We ran RPBE on near-interface regular Al–O bond, a-Al2O3 on a-In3GaZn2O8 (0.0 Å into the amorphous Al2O3 from interface 1, total charge 0, reaction: among the atoms of Al-O + H2, a step that breaks In-O, In-O, Zn-O, O-Al, O-Al, Al-O and H-H and forms Ga-H, Ga-O, In-H, Zn-O, Zn-O, O-Al, O-H and Al-O) (remark: one path at one site in one model; a more direct path may be much lower; may include a change elsewhere in the stack; not checked against measurements) and found that its forward barrier is 2.40 eV and its reverse barrier is 2.23 eV.